RPBE ΔSCF on r2SCAN+rVV10 geometries gives a surface Ru atom (bonded to H and 9 Ru; level with the adsorbate-free surface's top heavy atom; one of 2 alike) beside the adsorbed product of the step EtSH → SEt* + H* (EtSH dissociates at a bond to H) on clean Ru(0001) surface (coverage 0.99 × 10¹⁴ cm⁻²) (remark: its lab check passed, but had no case like this; the product may have lower forms) a binding energy of the Ru 3d5/2 photoemission line (zero at the Fermi level, calibrated using one measured line) of 279.69 eV and a Ru 3d5/2 binding energy shift relative to the substrate peak of -0.31 eV.